Computed values

We ran ωB97X-D3(BJ) on the product complex of the gas-phase protolysis Rh(CH3O)F5 + CH3OH → Rh(CH3O)2F4 + HF (doublet) (remark: spin-contaminated) and found that its Rh–F distance (bond broken in the reaction) is 3.56 angstrom, its Mayer bond order for the rhodium–fluorine bond that undergoes cleavage in the reaction is 0.02, its H–O distance (bond broken in the reaction) is 2.75 angstrom, its Mayer bond order for the hydrogen–oxygen bond that undergoes cleavage in the reaction is 0.00, its Rh-O bond distance (bond that forms during the reaction) is 1.98 angstrom and its MBO(Rh–O) for the bond formed during the reaction is 0.57. When the RhF6 + TiCl4 → RhClF5 + TiCl3F ligand-exchange transition state in the gas phase (quartet path) is calculated with ωB97X-D3(BJ), the r_Rh–F (breaking bond) is 3.11 angstrom, the breaking-bond Rh-F MBO is 0.04, the r_Ti–Cl (breaking bond) is 2.45 angstrom, the breaking-bond Ti-Cl MBO is 0.59, the d(Rh–Cl) of the forming bond is 3.55 angstrom and the BO_Mayer(Rh–Cl) of the forming bond is 0.06.